Calculated properties

an isolated pair of neutral Se and Sb atoms, lowest electronic state found, head-on collision, by centre-of-mass energy
functional: scalar-relativistic ωB97M-V
remark: not checked against measurements
apsis of the collision at 1000 eV: 0.669 Å
apsis of the collision at 3000 eV: 0.4722 Å

isolated neutral Al–Se diatomic system, lowest electronic state found, head-on collision, by centre-of-mass energy
functional: scalar-relativistic LDA
remark: not checked against measurements
apsis of the collision at 3000 eV: 0.3168 Å

isolated neutral K–Cu diatomic system, lowest electronic state found, head-on collision, by centre-of-mass energy
functional: scalar-relativistic Hartree-Fock
remark: not checked against measurements
apsis of the collision at 3000 eV: 0.3385 Å

isolated neutral Sc–Nb diatomic system, lowest electronic state found, head-on collision, by centre-of-mass energy
functional: scalar-relativistic MP2
remark: not checked against measurements; far from CCSD(T), as second order isn't enough
apsis of the collision at 1 eV: 1.666 Å
apsis of the collision at 3 eV: 1.594 Å
apsis of the collision at 10 eV: 1.457 Å

isolated neutral Cr–Sr diatomic system, lowest electronic state found, head-on collision, by centre-of-mass energy
functional: scalar-relativistic r2SCAN
remark: not checked against measurements
apsis of the collision at 1 eV: 2.296 Å
apsis of the collision at 3 eV: 1.929 Å
apsis of the collision at 10 eV: 1.582 Å
apsis of the collision at 30 eV: 1.315 Å
apsis of the collision at 100 eV: 1.039 Å
apsis of the collision at 300 eV: 0.806 Å

isolated neutral H–Te diatomic system, lowest electronic state found, head-on collision, by centre-of-mass energy
functional: scalar-relativistic PBE0
remark: not checked against measurements
apsis of the collision at 1000 eV: 0.2062 Å
apsis of the collision at 3000 eV: 0.1101 Å

isolated neutral Sc–Pb diatomic system, lowest electronic state found, head-on collision, by centre-of-mass energy
functional: scalar-relativistic PBE0
remark: not checked against measurements
apsis of the collision at 300 eV: 0.894 Å
apsis of the collision at 1000 eV: 0.649 Å
apsis of the collision at 3000 eV: 0.4589 Å

isolated neutral Na–Hf diatomic system, lowest electronic state found, head-on collision, by centre-of-mass energy
functional: scalar-relativistic LDA
remark: not checked against measurements
apsis of the collision at 300 eV: 0.732 Å
apsis of the collision at 1000 eV: 0.521 Å
apsis of the collision at 3000 eV: 0.3583 Å

single gas-phase pair of neutral Ti atoms, lowest electronic state found, head-on collision, by centre-of-mass energy
functional: scalar-relativistic Hartree-Fock
remark: not checked against measurements
apsis of the collision at 10 eV: 1.519 Å
apsis of the collision at 30 eV: 1.216 Å
apsis of the collision at 100 eV: 0.929 Å
apsis of the collision at 300 eV: 0.700 Å
apsis of the collision at 1000 eV: 0.4908 Å
apsis of the collision at 3000 eV: 0.3285 Å

isolated neutral Ni–Y diatomic system, lowest electronic state found, head-on collision, by centre-of-mass energy
functional: scalar-relativistic PBE0
remark: not checked against measurements
apsis of the collision at 1 eV: 1.669 Å
apsis of the collision at 3 eV: 1.585 Å
apsis of the collision at 10 eV: 1.428 Å
apsis of the collision at 30 eV: 1.239 Å
apsis of the collision at 100 eV: 1.005 Å
apsis of the collision at 300 eV: 0.799 Å

isolated neutral Cd–Ir diatomic system, lowest electronic state found, head-on collision, by centre-of-mass energy
functional: scalar-relativistic Hartree-Fock
remark: not checked against measurements; lacks spin-orbit coupling, which matters here
apsis of the collision at 1 eV: 2.291 Å
apsis of the collision at 3 eV: 2.091 Å
apsis of the collision at 10 eV: 1.825 Å
apsis of the collision at 30 eV: 1.553 Å
apsis of the collision at 100 eV: 1.247 Å

isolated neutral Ne–Na diatomic system, lowest electronic state found, head-on collision, by centre-of-mass energy
functional: scalar-relativistic MP2
remark: not checked against measurements
apsis of the collision at 1 eV: 1.766 Å
apsis of the collision at 3 eV: 1.512 Å
apsis of the collision at 10 eV: 1.257 Å
apsis of the collision at 30 eV: 1.032 Å
apsis of the collision at 100 eV: 0.747 Å
apsis of the collision at 300 eV: 0.4979 Å

isolated neutral Fe–Rb diatomic system, lowest electronic state found, head-on collision, by centre-of-mass energy
functional: scalar-relativistic MP2
remark: not checked against measurements; less sure, as one determinant describes the pair poorly; far from CCSD(T), as second order isn't enough
apsis of the collision at 10 eV: 1.525 Å

isolated neutral Sc–Ru diatomic system, lowest electronic state found, head-on collision, by centre-of-mass energy
functional: scalar-relativistic Hartree-Fock
remark: not checked against measurements
apsis of the collision at 3000 eV: 0.4003 Å

isolated neutral He–Bi diatomic system, lowest electronic state found, head-on collision, by centre-of-mass energy
functional: scalar-relativistic PBE0
remark: not checked against measurements; lacks spin-orbit coupling, which matters here
apsis of the collision at 1 eV: 2.147 Å
apsis of the collision at 3 eV: 1.654 Å
apsis of the collision at 10 eV: 1.269 Å
apsis of the collision at 30 eV: 0.996 Å
apsis of the collision at 100 eV: 0.720 Å

isolated neutral Cu–La diatomic system, lowest electronic state found, head-on collision, by centre-of-mass energy
functional: scalar-relativistic MP2
remark: not checked against measurements
apsis of the collision at 100 eV: 1.089 Å
apsis of the collision at 300 eV: 0.870 Å
apsis of the collision at 1000 eV: 0.643 Å
apsis of the collision at 3000 eV: 0.4593 Å